DFT results

We ran r2SCAN+rVV10 on alpha-BeCl2 and found that its distance to the next valence band is 0.35 eV.

We ran DFT-r2SCAN on Hg2Mg2SF6 (Fd-3m) and found that its distance to the next valence band is 0.00 eV.

We ran DFT-r2SCAN on ScCaF5 (Immm) and found that its distance to the next valence band is 0.08 eV.

When PdMgLa2O6 (R-3) is calculated with DFT-r2SCAN, the distance to the next valence band is 0.14 eV.

When C20H15BrN2OS (P-1) is calculated with r2SCAN+rVV10, the distance to the next valence band is 0.11 eV.

We ran r2SCAN+rVV10 on BiLi2Cs4Sb (P-6m2) and found that its distance to the next valence band is 0.00 eV.

When Cd2BaP2 (P-3m1) is calculated with r2SCAN+rVV10, the distance to the next valence band is 0.00 eV.

We ran DFT-r2SCAN on Be2SiO4 (R-3) and found that its distance to the next valence band is 0.01 eV.